Calculated properties

crystal & space group & theory & remark & E_f [eV per atom] \\
\hline
N3 Sc2 Y1 & Pmmm & PET-OMat-S (machine-learned potential) & - & -1.85 \\
CsK3Cl2I2 & I4/mmm & PBEsol & - & -1.78 \\
In3PAs2 & C2 & SevenNet-l3i5+D3(BJ) (machine-learned potential) & - & -0.18 \\
Cs1 F6 Ti1 Tl1 & P3m1 & LDA & doubtful: it relaxed to a cell whose proportions differ from the given one's by over 8% & -3.18 \\
ordered HgS₀.₄Se₀.₄Te₀.₂ & Imm2 & PBE & doubtful: it includes the strain energy of another functional's geometry & -0.16 \\
B6 Ta2 V1 & R3̄m & PBE & - & -0.67 \\
Hg1 Sb1 Te2 & P6̄m2 & PBE & - & 0.05 \\
Cl1 I1 Ni1 O8 & R3 & rVV10 & - & -0.16 \\